{"formula": "rhombohedral vanadium sesquioxide", "case": "neutral vanadium self-interstitial, 40-atom cell, V-rich", "xc": "r²SCAN", "remark": "doubtful: it includes the strain energy of another functional's geometry", "ΔE_f [eV]": 0.03}
{"formula": "orthorhombic AgCu3O2", "sg": "Cmce", "xc": "GGA-PBEsol", "computed minimum direct band gap [eV]": 0.543}
{"formula": "Si2N2O", "sg": "Cmc21", "case": "(110) surface, 9.4 Å film", "xc": "GGA-PBE", "avg. NN distance r_NN [Å]": 1.661, "distance between the top and bottom atomic planes of the slab [Å]": 7.875, "shortest interatomic distance [Å]": 1.613}
{"formula": "Au5Sn", "sg": "R32", "case": "neutral Au interstitial, 24-atom cell, Sn-rich", "xc": "GGA-PBE", "remark": "doubtful: it includes the strain energy of another functional's geometry", "ΔE_f [eV]": 3.86}
{"formula": "tetragonal zirconium silicon sulfide (ZrSiS)", "sg": "P4/nmm", "case": "neutral antisite S on the Si sublattice, 24-atom cell", "xc": "mBJ", "computed occupied-unoccupied gap [eV]": 0.000}
{"formula": "tetragonal BTaO4", "sg": "I41/amd", "xc": "GGA-PBE", "static dielectric constant κ": 15.2}
{"formula": "monoclinic NbReSi4", "sg": "C2/m", "xc": "GGA-PBE", "density of states within about 0.2 eV of the Fermi energy [states/eV per atom]": 0.192}
{"formula": "monoclinic In2GaAlN4", "sg": "Cm", "case": "neutral Al vacancy, 32-atom cell", "xc": "GGA-PBE", "average nearest-neighbor outward relaxation at the defect site [Å]": 0.356, "maximum change in position of a host atom [Å]": 0.472}